{"formula": "2H-Ge", "xc": "PBE", "G_H [GPa]": 43.36, "isotropic Young's modulus in the Voigt–Reuss–Hill (VRH) scheme [GPa]": 104.9, "energy relative to the diamond cubic phase [meV/atom]": 16.42, "experiment": "Ge (Fd-3m): shear modulus = 54.5 GPa (isotropic aggregate from single-crystal data), Young's modulus = 132 GPa"}